First-principles data

| Formula | Symmetry | System | Method | Remark | Solute–vacancy binding energy (positive = attractive) [eV] |
|---|---|---|---|---|---|
| Ti$_2$AlN | P6$_3$/mmc | vacancy-assisted Cr migration, on Al's site, paired with a vacancy of Al | RPBE on r²SCAN geometries | not checked against measurements | -0.03 |
| niobium disilicide | P6$_2$22 | vacancy-assisted Cu migration, on Si's site, paired with a vacancy of Si | optB86b-vdW on r²SCAN geometries | not checked against measurements | -0.10 |